Computed values

Compound, Symmetry, System, Theory, Remark, Result
GaTlLi2Te4, "I-4, tetragonal", +2% axial strain along [001] at fixed cross-section, DFT-PBEsol, -, energy relative to the unstrained structure 1.490 meV/atom; axial stress under uniaxial loading (tensile positive) 0.758 GPa
Al2In2Sc3N7, "R-3m, rhombohedral", +1% equibiaxial strain in (0001), PET-OMat-S (machine-learned potential), -, energy relative to the unstrained structure 3.137 meV/atom; mean in-plane normal stress in the tension-positive convention 4.479 GPa
Ba2LaNbO6, I4/m, "+1.6% uniaxial strain along [100], other dimensions held", DFT-r2SCAN, -, energy relative to the unstrained structure 2.318 meV/atom; axial stress under uniaxial loading (tensile positive) 2.833 GPa
alpha′-InAg3, "Pm-3m, cubic", "+3.38% shear, axes [001] and [110]", r2SCAN-L, doubtful, energy relative to the unstrained structure 0.582 meV/atom
Ga3TeSe2, "Cm, monoclinic", +1% equibiaxial strain in (001), r2SCAN+D3(BJ), -, energy relative to the unstrained structure 1.048 meV/atom; mean in-plane normal stress in the tension-positive convention 0.621 GPa
ZrGe2O6, "P-31m, trigonal", "+6.75% shear, axes [11-20] and [0001]", DFT-PBEsol, -, energy relative to the unstrained structure 21.91 meV/atom; tangential stress 9.958 GPa
Au2SnSb, R-3m, -1.5% biaxial strain in the (11-20) plane, PET-OMat-S (machine-learned potential), -, energy relative to the unstrained structure 2.843 meV/atom; mean in-plane normal stress in the tension-positive convention -1.240 GPa
HgYCsF6, "P312, trigonal", uniaxial strain ε = +1% along [0001], DFT-r2SCAN, -, energy relative to the unstrained structure 0.092 meV/atom; axial stress under uniaxial loading (tensile positive) 0.130 GPa
Sn3SeS5, P3m1, +1.5% biaxial strain in the (0001) plane, rVV10, -, energy relative to the unstrained structure 4.033 meV/atom; mean in-plane normal stress in the tension-positive convention 1.743 GPa
Al2GaN3, "Immm, orthorhombic", -1.5% equibiaxial strain in (010), DFT-PBEsol, -, energy relative to the unstrained structure 5.948 meV/atom; mean in-plane normal stress in the tension-positive convention -7.240 GPa
3R-MoS2, R3m, -1% uniaxial strain along [1-100], r2SCAN+D3(BJ), -, energy relative to the unstrained structure 1.230 meV/atom; axial stress under uniaxial loading (tensile positive) -2.213 GPa
MgHg3SeTe3, R3m, "+1.6% biaxial strain in the (0001) plane, other dimensions held", SOGGA, -, energy relative to the unstrained structure 4.921 meV/atom; mean in-plane normal stress in the tension-positive convention 1.479 GPa